Computed values

Q: What does B3LYP-D4/C-PCM give for the first intermediate formed when HF2⁻ cleaves the Si-N bond of Si(NH2)2(OH)-NHSiH3 (a silicon nitride model cluster) in water (2 further explicit waters, etchant at 1 mol/L, associative path; at this point: adduct)?
A: The Si-N bond distance (bond to the leaving group) is 1.739 angstrom, the Si-F bond length (entering group) is 1.721 angstrom and the bond angle between the newly attached and departing groups is 90 deg.

Q: What does B3LYP-D4/C-PCM give for the third intermediate in the aqueous cleavage of the Si-N bond of Si(OH)3-NHSiH3 (a cluster model of silicon nitride) by water (4 further explicit waters, in pure water, associative path; at this point: adduct)?
A: The Si-N bond distance (bond to the leaving group) is 2.031 angstrom.

Task: estimate the B3LYP-D4/C-PCM result for the fifth intermediate in the aqueous cleavage of the Si-N bond of Si(NHSiH3)F2-NHSiH3 (a cluster model of silicon nitride) by two HF (3 further explicit waters, etchant at 1 mol/L, its parts already together, associative path; at this point: adduct).
Answer: Si-N bond distance (bond to the leaving group) 1.932 angstrom, Si-O bond length (entering group) 1.750 angstrom and bond angle between the newly attached and departing groups 92 deg

Q: What does B3LYP-D4/C-PCM give for the transition state in the aqueous cleavage of the Si-N bond of Si(SiH3)3-NHSiH3 (a cluster model of silicon-rich nitride) by water (helped by H3PO4) (3 further explicit waters, etchant at 1 mol/L, direct path with no adduct; at this point: Si-O forms, Si-N breaks and H transfer)?
A: The Si-N bond distance (bond to the leaving group) is 2.477 angstrom, the unsigned wavenumber of the imaginary mode is 258 1/cm, the forming Si–O bond distance is 1.866 angstrom and the angle between the incoming and leaving groups at the reaction center is 179 deg.

Task: estimate the B3LYP-D4/C-PCM result for the fourth transition state in the aqueous cleavage of the Si-N bond of Si(NHSiH3)3-NH2 (a cluster model of silicon nitride) by NH3 (3 further explicit waters, etchant at 1 mol/L, associative path; at this point: Si-N breaks).
Answer: Si-N bond distance (bond to the leaving group) 2.780 angstrom and unsigned wavenumber of the imaginary mode 75 1/cm

Task: estimate the B3LYP-D4/C-PCM result for TS2 (Si–N hydrolysis assisted by H3PO4, SiBN model cluster SiF3-NHBH2, aqueous phase) (3 further explicit waters, etchant at 1 mol/L, associative path; at this point: H transfer).
Answer: Si-N bond distance (bond to the leaving group) 1.745 angstrom and unsigned wavenumber of the imaginary mode 462 1/cm

Q: What does B3LYP-D4/C-PCM give for the first transition state in the aqueous cleavage of the Si-N bond of Si(NHSiH3)2(NH2)-NH2 (a cluster model of silicon nitride) by H2PO4⁻ (3 further explicit waters, etchant at 1 mol/L, associative path; at this point: Si-O forms)?
A: The Si-N bond distance (bond to the leaving group) is 1.723 angstrom, the unsigned wavenumber of the imaginary mode is 80 1/cm, the forming Si–O bond distance is 2.391 angstrom and the angle between the incoming and leaving groups at the reaction center is 79 deg.

Q: What does B3LYP-D4/C-PCM give for the second transition state in the aqueous cleavage of the Si-N bond of SiF3-NHSiH3 (a cluster model of silicon nitride) by HF2⁻ (4 further explicit waters, etchant at 1 mol/L, associative path; at this point: H transfer)?
A: The Si-N bond distance (bond to the leaving group) is 1.792 angstrom and the unsigned wavenumber of the imaginary mode is 430 1/cm.

Task: estimate the B3LYP-D4/C-PCM result for the first transition state in the aqueous cleavage of the Si-N bond of Si(NH2)(OH)2-NHSiH3 (a cluster model of silicon nitride) by two HF (3 further explicit waters, etchant at 1 mol/L, its parts already together, associative path; at this point: Si-F forms and H transfer).
Answer: Si-N bond distance (bond to the leaving group) 1.697 angstrom, unsigned wavenumber of the imaginary mode 148 1/cm, forming Si–F bond distance 2.424 angstrom and angle between the incoming and leaving groups at the reaction center 81 deg

Q: What does B3LYP-D4/C-PCM give for the first transition state in the aqueous cleavage of the Si-N bond of Si(OH)3-N(CH3)SiH3 (a cluster model of SiCN) by water (helped by H3PO4) (3 further explicit waters, etchant at 1 mol/L, associative path; at this point: Si-O forms)?
A: The Si-N bond distance (bond to the leaving group) is 1.879 angstrom, the unsigned wavenumber of the imaginary mode is 138 1/cm, the forming Si–O bond distance is 2.317 angstrom and the angle between the incoming and leaving groups at the reaction center is 176 deg.

Q: What does B3LYP-D4/C-PCM give for the second intermediate in the aqueous cleavage of the Si-N bond of SiF3-NHSiH3 (a cluster model of silicon nitride) by water (6 further explicit waters, in pure water, associative path; at this point: adduct)?
A: The Si-N bond distance (bond to the leaving group) is 1.950 angstrom, the Si-O bond length (entering group) is 1.638 angstrom and the bond angle between the newly attached and departing groups is 89 deg.

Task: estimate the B3LYP-D4/C-PCM result for the second transition state for Si–N bond cleavage by aqueous F⁻ in the SiBN cluster model SiF3-NHBH2 (3 further explicit waters, etchant at 1 mol/L, associative path; at this point: Si-O forms).
Answer: Si-N bond distance (bond to the leaving group) 1.754 angstrom, unsigned wavenumber of the imaginary mode 83 1/cm, forming Si–O bond distance 2.841 angstrom and angle between the incoming and leaving groups at the reaction center 178 deg

Task: estimate the B3LYP-D4/C-PCM result for the third transition state in the aqueous cleavage of the Si-N bond of Si(NH2)2-NH in the ring Si(NH2)2NH(SiH2NH)3 (a cluster model of silicon nitride) by water (3 further explicit waters, in pure water, associative path; at this point: H transfer).
Answer: Si-N bond distance (bond to the leaving group) 2.053 angstrom and unsigned wavenumber of the imaginary mode 582 1/cm

Q: What does B3LYP-D4/C-PCM give for the sixth transition state in the aqueous cleavage of the Si-N bond of Si(NH2)2(OH)-N(SiH3)2 (a cluster model of silicon nitride) by HF with H3PO4 (3 further explicit waters, etchant at 1 mol/L, its parts already together, associative path; at this point: 2 H transfers)?
A: The Si-N bond distance (bond to the leaving group) is 1.877 angstrom and the unsigned wavenumber of the imaginary mode is 566 1/cm.

Task: estimate the ωB97X-D3(BJ) result for the transition state of the gas-phase ligand exchange SiH(N(CH3)2)3 + Si2H6 → SiH2(N(CH3)2)2 + CH3N(CH3)SiH2SiH3 (reaction path with 2S+1 = 1).
Answer: forming Si–N bond length 1.97 angstrom and forming-bond Si-N Mayer BO 0.61

Task: estimate the B3LYP-D4/C-PCM result for the fifth transition state in the aqueous cleavage of the Si-N bond of Si(NH2)F2-NHSiH3 (a cluster model of silicon nitride) by H3PO4 with H3O⁺ (3 further explicit waters, etchant at 1 mol/L, its parts already together, associative path; at this point: Si-N breaks).
Answer: Si-N bond distance (bond to the leaving group) 3.140 angstrom and unsigned wavenumber of the imaginary mode 102 1/cm